First-principles data

| Compound | System | Functional | Remark | Vertical level above valence band of β-Ga2O3 (charge +1 to +2) [eV] | Ionic relaxation energy in charge state +2 after a vertical transition from charge state +1 [eV] | 1D configuration coordinate offset ΔQ, charge states +2/+1 [amu^½ Å] |
|---|---|---|---|---|---|---|
| an O vacancy near the interface of amorphous SiO2 on β-Ga2O3(010) | 0.9 Å into the β-Ga2O3 from interface 1, at a site bonded to 3 Ga | HSE06 | one site in one model; a metastable level; this method missed its lab check | 1.26 | 1.83 | 6.5 |